Computed values

wurtzite AlN, Y_Al-V_Al associate, charge 0, spin 3/2, about Cs symmetry, nucleus: Al with 4 N at 1.87 to 1.88 Å, 1.88 Å from the atom with the most spin, mean of 2 alike; r2SCAN on HSE06 geometries (remark: the isotropic part lacks core polarization); isotropic ²⁷Al hyperfine coupling a -9.55 MHz; axial ²⁷Al hyperfine coupling b (A∥ = a + 2b) 0.30 MHz
hydroxylated (001) face of anatase-phase TiO₂ bearing 4.7 terminal OH groups per square nanometer, C atom (in C12H21O2Ti; bonded to 3 H and O; one of 2 alike) of the adsorbed product of the step O-H* + Ti(C5Me5)(OMe)3 → O-Ti(C5Me5)(OMe)2* + MeOH, coverage 0.78 × 10¹⁴ cm⁻²; r2SCAN ΔSCF on r2SCAN+rVV10 geometries (remark: not checked against measurements; the real surface's full reconstruction is left out; the product may have lower forms); core-level C 1s binding-energy shift (relative to C bonded to 3 H and O in gaseous Ti(C5Me5)(OMe)3) 0.00 eV; initial-state part of the C 1s shift (relative to C bonded to 3 H and O in gaseous Ti(C5Me5)(OMe)3) 0.95 eV; final-state (screening) part of the C 1s shift (relative to C bonded to 3 H and O in gaseous Ti(C5Me5)(OMe)3) -0.95 eV
an O vacancy with added H near the interface of amorphous La2O3 on amorphous SiO2, 1.6 Å into the amorphous SiO2 from interface 1; r2SCAN (remark: one site in one model; a metastable level in HSE06; the passivant doesn't stay bonded at the defect; its depth differs with its charge; the same calculation in HSE06 missed its lab check); transition level above valence band of amorphous La2O3 (+1/0) 3.57 eV
amorphous SiO₂ surface with an F coverage of 4.1 nm⁻², ligand transfer F* + HBr → Br* + HF, which hands Br to a top Si atom (originally bonded to 3 O and 1 F), 1.45 nm² surface cell; ωB97M-V//r2SCAN+rVV10 with a CCSD(T) cluster correction (remark: not checked against measurements; one patch of a glass that a learned potential made; the surface is metastable, as it has a lower form); adsorption energy before reaction (negative if bound) -0.34 eV; reaction energy (from the separated reactants to the separated products) 0.67 eV; reaction energy (from the separated reactants to the adsorbed products, before desorption) 0.51 eV; desorption energy of the gaseous product 0.15 eV
amorphous In-Ga oxide (In:Ga = 3:1), O atom (bonded to 3 In and 1 Ga; 3.40 Å from the defect) at interstitial H (charge +1; as a hydroxyl; nearest metals In at 2.5 Å, In at 2.7 Å, In at 2.9 Å, In at 3.2 Å and In at 3.3 Å); r2SCAN (remark: not checked against measurements; a learned potential made the glass; without the cell's charged background, about 0.2 eV higher per unit of positive charge; with the core hole its sign may differ); initial-state O 1s binding-energy shift (relative to its element's mean in the defect-free film) 0.68 eV; initial-state O 1s binding-energy shift (relative to the same atom without the defect) 0.08 eV
bare Ni(111) surface, ordered monolayer of the thiol C6H6S (R-SH → RS* + ½ H2, R = phenyl), packing density 3.21 molecules/nm², 1 per supercell; rev-vdW-DF2 (remark: not checked against measurements; uncertain by about 0.2 μB; a ring has leant over, and binds through its carbons); change in the ferromagnetic slab's spin moment on coating -1.2 μB per molecule
Ni_6 on clean GaN(10-10), minimum-energy surface-parallel geometry; r2SCAN+rVV10 (remark: the flat form isn't level); net Hirshfeld spin moment on the cluster 0.2 μB
rutile SnO₂ [P4₂/mnm, tetragonal], Sb_Sn-Zn_Sn associate, charge 0, spin 1/2, about Cs symmetry, nucleus: Sn with 6 O at 2.06 to 2.08 Å, 4.8 Å from the atom with the most spin, mean of 2 alike; HSE06; net spin on the atom (in its Voronoi cell) 0.000 electrons
amorphous Ga2O3, Ga atom (bonded to 4 O; to 5 O without the defect; 2.31 Å from the defect) at an O vacancy (charge 0; the missing O was bonded to 3 Ga; nearest metals Ga at 1.4 Å, Ga at 1.7 Å, Ga at 2.3 Å, Ga at 3.3 Å and Ga at 3.4 Å); HSE06 on r2SCAN geometries (remark: such values missed their lab check; a learned potential made the glass; includes a lasting rearrangement of the glass); quadrupole coupling C_Q of ⁷¹Ga 33.8 MHz
interstitial H in amorphous In-La oxide (In:La = 5:1), mean over sites; HISS (remark: a learned potential made the glass; not checked against measurements; some of its traps are shallow in r2SCAN, and may ionise in a larger cell); energy as a hydroxyl beside two trapped electrons less that as a hydride (charge -1) -0.62 eV
low-density a-InGaZnO₄ (ρ = 4.75 g/cm³), In atom (bonded to 5 O; 3.77 Å from the defect) at interstitial H (charge -1; as a hydroxyl; nearest metals Zn at 2.6 Å, Zn at 2.7 Å, In at 3.0 Å, Ga at 3.5 Å and In at 3.8 Å); r2SCAN (remark: such values missed their lab check, which had only other elements; a learned potential made the glass; the structure isn't a minimum in HSE06; metals trap two of the electrons, and in HSE06 such forms are almost never as stable as charge +1; includes a lasting rearrangement of the glass); quadrupole coupling C_Q of ¹¹⁵In 258 MHz; field-gradient asymmetry η 0.44
clean Ge(100)-p(2×2) with buckled dimers, band of the symmetric Hf-N stretch of N bonded to two C and Hf (mixed with the rock of CH3 bonded to N; symmetric N-C stretch of CH3 bonded to N; one mode per cell) at the reacting site after the step Hf(NMe2)4 → Hf(NMe2)3* + NMe2*, cell area 1.3 nm²; PBEsol (remark: another conformer than in r2SCAN+rVV10; the product may have lower forms); mean length of the stretching bonds 2.000 Å
4H-SiC [P63mc], Ti on Si's site next to a vacancy of Si, on the hexagonal site of Si and the quasi-cubic site of Si, net spin 3 μB at charge -1 and 2 μB at charge -2; HISS (remark: the same atoms are lower as another defect; the spin is unsure; such values missed their lab check); relaxation energy (charge -1, from the geometry of charge -2) 0.44 eV; Huang Rhys factor (charge -1, from the geometry of charge -2) 7.9; effective phonon energy (charge -1, along the -1/-2 configuration coordinate) 49 meV; relaxation energy (charge -2, from the geometry of charge -1) 0.39 eV; Huang Rhys factor (charge -2, from the geometry of charge -1) 7.1; effective phonon energy (charge -2, along the -1/-2 configuration coordinate) 48 meV
initially unpassivated ZrN(100) with oxygen adsorbed to an areal density of 28.6 atoms/nm², removal of one surface atom as ZrO2(g), 0.84 nm² surface cell; rev-vdW-DF2//r2SCAN+rVV10 (remark: not checked against measurements; a rebuilt layer, which a real surface needn't reach; an upper bound; the slab may be too thin); removal energy (at the easiest site found, with any ligands taken from the surface) 9.72 eV
cubic Al₃Sc [Pm-3m, cubic], Nᵢ-V_Sc associate; PBEsol (remark: not checked against measurements); formation energy relative to that of N's most stable site (extreme Al-rich limit, where a native defect costs no energy) 0.00 eV; formation energy relative to that of N's most stable site (extreme Sc-rich limit, where a native defect costs no energy) 2.39 eV; formation energy relative to that of N's most stable site (chemical potentials midway between their two extremes) 1.12 eV
non-crystalline In–Ga–Zn oxide with [In]:[Ga]:[Zn] = 4:1:1, In atom (bonded to 5 O; 2.68 Å from the defect) at an O vacancy (charge 0; the missing O was bonded to 4 In; nearest metals In at 1.8 Å, In at 2.0 Å, In at 2.4 Å, In at 2.7 Å and In at 3.6 Å); r2SCAN (remark: not checked against measurements; a learned potential made the glass; it may ionize in a larger cell; with the core hole its sign may differ); initial-state In 1s binding-energy shift (relative to its element's mean in the defect-free film) 0.24 eV; initial-state In 1s binding-energy shift (relative to the same atom without the defect) 0.27 eV
bilayer of GaSe-type Ga2SSe (Se-Ga-Ga-S from the bottom) on HfS2 in AbC AbbA stacking, stacking sequence read from the bottom up, capital letters denote anions, lattice-matched by strain; r2SCAN+rVV10 (remark: not checked against measurements); interlayer spacing between the facing atomic planes 3.163 Å; electrostatic potential step (vacuum above minus below) -170.7 mV; interlayer shear mode of rigid layers 14.9 cm-1; interlayer breathing mode of rigid layers 28.6 cm-1; electron transfer from the lower layer to the upper -1.09 ×10¹² cm⁻²
reaction Rh(acac)(cod)* → Rh(acac)* + cod* on Rh(111) precovered with 0.6 acac per nm², 1.57 nm² cell, acac: acetylacetonate, cod: 1,5-cyclooctadiene; rev-vdW-DF2 (remark: this method missed its lab check on clean surfaces' barriers; the clean surface's value is doubtful; DFT didn't follow the whole path); energy of the transition state less that on the clean surface, both relative to the gas 0.31 eV
breaking of the silicon-silicon bond in Si(OH)₃-SiF₃ (a molecular model of silicon) by the HF₂⁻ ion in water, 3 added explicit waters, c(etchant) = 1 mol/L, along the associative path; ωB97M-V/SMD//B3LYP-D4 (remark: this method missed its lab check); Gibbs energy of the reactant complex relative to the separated reactants (25 °C) 4.4 kJ/mol; Gibbs energy of the first transition state relative to the separated reactants (Si-F forms, 25 °C) 25.4 kJ/mol; Gibbs energy of the first intermediate relative to the separated reactants (adduct, 25 °C) -9.3 kJ/mol; Gibbs energy of the second transition state relative to the separated reactants (Si-Si breaks, 25 °C) 8.0 kJ/mol; Gibbs energy of the second intermediate relative to the separated reactants (with the bond broken and a new group on the center, 25 °C) -26.1 kJ/mol; Gibbs energy of the third transition state relative to the separated reactants (Si-O forms and 2 H transfers, 25 °C) -12.3 kJ/mol
non-crystalline In–Ga–Zn oxide with [In]:[Ga]:[Zn] = 1:1:4, Ga atom (bonded to 5 O at 1.82 to 2.10 Å), pristine structure from quench run 6; r2SCAN (remark: such values missed their lab check; a learned potential made the glass); quadrupole coupling C_Q of ⁷¹Ga -22.5 MHz; field-gradient asymmetry η 0.60
baddeleyite-type HfO₂, Ca_Hf-Nb_Hf associate, charge -2, spin 1/2, about C1 symmetry, nucleus: O with 1 Hf at 1.98 Å, 1 Nb at 1.99 Å and 1 Ca at 2.33 Å, 1.99 Å from the atom with the most spin; PBEsol on HSE06 geometries (remark: the sign means little, as η is near 1); quadrupole coupling eQVzz/h of ¹⁷O 1.59 MHz
amorphous In-Ga-O with In:Ga = 1:1, In atom (with a share of the trapped electrons; neighbours O at 2.13, 2.14, 2.24 and 2.35 Å; nearest metal In at 2.79 Å; 2.84 Å from the defect) at interstitial H (charge -1; as a hydroxyl; nearest metals Ga at 2.6 Å, In at 2.7 Å, In at 2.9 Å, In at 2.9 Å and Ga at 2.9 Å); HSE06 ΔSCF on r2SCAN geometries (remark: not checked against measurements; a learned potential made the glass; metals trap two of the electrons, and in HSE06 such forms are almost never as stable as charge +1; without the cell's charged background, about 0.2 eV higher per unit of positive charge); core-level In 3d binding-energy shift (relative to its element's mean in the defect-free film) -0.29 eV
HF-mediated Sn–O bond scission in the SnO₂ model cluster Sn(OH)F₂-OSn(OH)₃ in water, with 3 extra explicit water molecules and 1 M etchant, route where the new group first attaches to the metal; ωB97M-V/C-PCM//B3LYP-D4 (remark: this method missed its lab check; the metal has fewer neighbors than in many solids, so may react far more easily than its film; the metal may hold too few waters; ωB97M-V's barriers on metals are below measured ones; forms with a further bridge, which can be much lower, were left out); Gibbs energy barrier at 25 °C (largest rise from the reactants or any minimum reached first) 68.3 kJ/mol; log10 of the Eyring rate per bond in s⁻¹ (25 °C, 1 mol/L of etchant) 0.8
gaseous BMe(PH3), name: methyl(phosphine)boron; G0W0@ωB97X-D3(BJ)//ωB97X-D3(BJ) (remark: not checked against measurements; a ground state's spin is unsure); binding energy of occupied level 13 (counted from the highest, with levels of like energy grouped) 22.3 eV
surface reaction CH₃CH₂I_ads → CH₂CH₂I_ads + H_ads on Ru(0001) with 5.9 × 10¹⁴ cm⁻² of preadsorbed Cl, surface cell area 1.02 nm²; r2SCAN+rVV10//rev-vdW-DF2 (remark: the same calculation in rev-vdW-DF2 missed its lab check on clean surfaces' barriers; the barrier may be too high, as the path starts above the reactants' lowest state); activation barrier from the adsorbed reactant 1.10 eV; reverse activation barrier from the separately adsorbed products 0.60 eV
cyclo-CH₂CH₂CH₂CH₂CHCH/RuAl(110) (Al/Ru termination); r2SCAN+rVV10//rev-vdW-DF2 (remark: the same calculation in rev-vdW-DF2 missed its lab check; the slab's lower magnetic state isn't used); adsorption energy (negative if bound) -1.41 eV; formation energy (against CH4(g) and H2(g)) 4.50 eV
the reaction CHCHCCH(O)CH2CH2CC* + O* → CCHCCH(O)CH2CH2CC* + OH* on Ir(100); RPBE//rev-vdW-DF2 (remark: not checked against measurements); reaction energy (each species adsorbed separately) 0.24 eV
the second transition state in the aqueous cleavage of the Si-P bond of Si(OH)3-PH2 (a cluster model of phosphorus-doped silicon) by HF, 3 further explicit waters, etchant at 1 mol/L, associative path; at this point: Si-P breaks and H transfer; ωB97M-V/SMD//B3LYP-D4; Si-P Wiberg bond order (bond to the leaving group) 0.61; intrinsic atomic orbital charge on the central Si 1.76 e; intrinsic atomic orbital charge on the leaving P -0.10 e
Zr at the Σ3 (112)[1-10] symmetric tilt grain boundary in fcc Al, one solute atom per 0.78 nm²; r2SCAN (remark: not checked against measurements; may depend on the cell's size); free-surface segregation energy from a substitutional site in bulk Al (negative if bound) (solute left where the cleavage finds it) 0.29 eV
gas-phase addition Mo((CH3)3CN)2Cl2 + SiH2Cl2 → Mo(SiH2ClNC(CH3)3)((CH3)3CN)Cl3; ωB97M-V//ωB97X-D3(BJ) (remark: not checked against measurements; part of the path wasn't followed, so the barrier may be higher); activation enthalpy at 298 K (from separated reactants, singlet path) 60.4 kJ/mol
thermal ALD of TaN on N-terminated ε-TaN(10-11) from TaBr5, then NH3, then H2, doses: 10 Pa for 2 s then 100 Pa for 10 s then 100 Pa for 10 s, with 5 s purges; a mean-field microkinetic model on r2SCAN+rVV10//rev-vdW-DF2 (worse than guessing on published processes) (remark: this model missed its lab check; the model lacks some of a nitride's states, so a lack of growth may be false; no growth of TaN; that may be false, as this functional puts deposition too far uphill); net N growth per cycle (100 °C) 0.033 atoms/nm²; net Ta growth per cycle (100 °C) 0.00 atoms/nm²; net N growth per cycle (200 °C) 0.00 atoms/nm²; net Ta growth per cycle (200 °C) 0.00 atoms/nm²; net N growth per cycle (300 °C) 0.00 atoms/nm²; net Ta growth per cycle (300 °C) 0.00 atoms/nm²
GeO₂ (amorphous), one H2 molecule, at one cell's bottleneck, in a ring of 11 Ge and 11 O atoms, centred 2.15 Å from the nearest atom of the undisturbed glass, closest contact H to O 2.08 Å; transition-state theory on r2SCAN+rVV10 (remark: not checked against measurements; a learned potential made the glass; uncertain by an order of magnitude or more; a real film may be far more permeable); log10 of the permeability in mol/(m s Pa) (that cell's, dilute gas, 25 °C) -24.4; log10 of the permeability in mol/(m s Pa) (that cell's, dilute gas, 200 °C) -20.2; log10 of the permeability in mol/(m s Pa) (that cell's, dilute gas, 400 °C) -18.1